LDA predicts that Ce2Fe6Be11 in R-3m (compare: mixture) has a calculated LDA band gap of 0.00 eV.
LDA gives ScNi4Be8 in #139 (compare: mixture) a calculated LDA band gap of 0.00 eV.
LDA predicts that Cs2KLi2I5 in #62 (compare: mixture) has a calculated LDA band gap of 3.60 eV.
LDA gives CuAuGa2Al2 in #99 (compare: mixture) a calculated LDA band gap of 0.00 eV.